Simulation summary

Calculations on HfO2-TeO2 glass (32 mol% HfO2, balance TeO2) with r²SCAN with HSE06's shift (remark: a learned potential made the glass) yield a theoretical Tauc gap of 3.64 eV and an optical constant n at 633 nm of 2.088.
With r²SCAN with HSE06's shift, we obtain for Ta2O5-Nb2O5-GeO2 glass (molar ratio 48.6:38.3:13.1) (remark: a learned potential made the glass) a theoretical Tauc gap of 4.32 eV and an optical constant n at 633 nm of 2.077.